Compound; Case; Functional; Remark; Result
amorphous indium gallium zinc oxide with an atomic ratio of In:Ga:Zn = 2:1:3; "O atom (bonded to 1 Ga and 3 Zn; 2.73 Å from the defect) at interstitial H (charge -1; as H on metal; nearest metals Ga at 1.6 Å, Ga at 2.0 Å, Zn at 2.6 Å, Zn at 3.1 Å and In at 3.3 Å)"; r²SCAN; "such values missed their lab check; a learned potential made the glass; usually not the lowest form at this charge"; "¹⁷O quadrupole coupling constant (C_Q) 2.32 MHz; electric-field-gradient (EFG) asymmetry η 0.67"
CaTiO₃ in the perovskite structure with 6 La and 6 Al substituting for Ca and Ti, respectively, per 8 f.u.; one quasi-random cell, stress-free, space group Amm2, pseudocubic axes a ≤ b ≤ c, single domain at 0 K and fixed strain; GGA-PBEsol; "the same calculation in r2SCAN+rVV10 missed its lab check; r2SCAN+rVV10 overestimates undoped CaTiO3's permittivity"; "lowest principal value of the static dielectric constant κ 25.7; second-largest eigenvalue of the total (electronic + ionic) dielectric tensor 39.1; largest principal component of the total (electronic + ionic) static dielectric tensor 41.0"
reaction MoH2Cp2* + O* → MoH2(Cp)* + cyclo[CH(O)CHCHCHCH]* on Mo(110) precovered with 6.8 O per nm²; 1.75 nm² surface supercell; harmonic transition-state theory on RPBE//rev-vdW-DF2; "the saddle has no imaginary mode on a rigid slab; the barrier may be too low, as DFT didn't follow the whole path; DFT didn't follow the whole path; may be too fast, as any rise to the separated fragments isn't counted"; "base-10 logarithm of the per-site forward rate constant in s⁻¹ at 200 °C and unit coverages -1.5; base-10 logarithm of the per-site forward rate constant in s⁻¹ at 300 °C and unit coverages 1.1; base-10 logarithm of the per-site forward rate constant in s⁻¹ at 400 °C and unit coverages 2.9"
dried non-crystalline SiO₂ with strained, surface-exposed Si and free OH at an areal density of 1.4 nm⁻²; Si atom (bonded to 2 N and 2 C) of intact adsorbed SiMe2(NMe2)2, areal coverage of 0.69 per square nanometer; r2SCAN+rVV10; "one small patch, and a learned potential made the glass; the surface is metastable, as it has a lower form"; "length of the shortest silicon–nitrogen bond 1.71 Å; length of the longest silicon–nitrogen bond 1.87 Å; length of the shortest silicon–carbon bond 1.84 Å; length of the longest silicon–carbon bond 1.85 Å; vertical distance above the highest heavy atom of the adsorbate-free surface 1.0 Å"